{"formula": "ordered GaTe0.5Se0.5", "sg": "P3m1, #156", "case": "sheet, 2-layer stack", "xc": "PBE+D3(BJ)", "remark": "doubtful", "electron affinity [eV]": 3.87}
{"formula": "WMoTeSe3", "case": "sheet", "xc": "PBEsol", "energy of mixing from WMoTe4 and WMoSe4 as such sheets [meV/atom]": -20.62}